DFT results

amorphous SiO₂ slab bearing 4.1 OH per square nanometer of surface, band of the Si-O stretch of OH bonded to Si (the 3rd highest in wavenumber of 3 such; 2 modes per cell) at the reacting site after the step O-SiHCl2* + H2O → O-SiHCl(OH)* + HCl (earlier: SiHCl3 binds at O-H and loses Cl as HCl), simulation cell of 1.5 nm² / r2SCAN+rVV10 (remark: such values missed their lab check in r2SCAN+rVV10; one small patch, and a learned potential made the glass; the product may have lower forms) / ω_harm (intensity-weighted mean) 921 cm^-1